DFT results

Crystal  Space group  System  Theory  Remark  Result
TaTiRu$_{3}$  No. 63  -  MS-PBEl  -  formation energy from the elements -0.41 eV/atom
LiNa2BN2  I4/mmm  -  DFT (PBEsol)  doubtful  reciprocal of the direction-averaged inverse hole effective mass 2.629 m0
TiAg$_{3}$  No. 194  +2% biaxial strain in the (0001) plane, other dimensions held  EAM (force field)  -  E$_{strained}$ − E$_{unstrained}$ 9.744 meV/atom; direction-averaged in-plane stress σ$_{ip}$ (positive for tension) 4.141 GPa
Ta$_{3}$Ti$_{2}$CN$_{4}$  No. 187  on the lattice of Ta3V2CN4  PBEsol+SOC  -  D(E) averaged from about 0.2 eV below to about 0.2 eV above E$_{F}$ 0.527 states/eV per atom; largest atomic spin magnetic moment 0.126 μ_B; largest orbital moment magnitude on any atom 0.003 μ_B
YAl3Hf2N4  Cm  -  HSEsol  -  D(E) averaged from about 0.4 eV below to about 0.4 eV above E$_{F}$ 0.252 states/eV per atom
YAuO$_{2}$  No. 166  -  DFT (PBEsol)  -  incompressibility 126 GPa
Zr2AlSb3  P-4m2  -  r2SCAN meta-GGA  -  formation energy from the elements -0.65 eV/atom
Sr$_{2}$BiH$_{2}$  No. 139  -  MACE-MPA-0 (machine-learned potential)  -  atomic volume 23.9 Å3/atom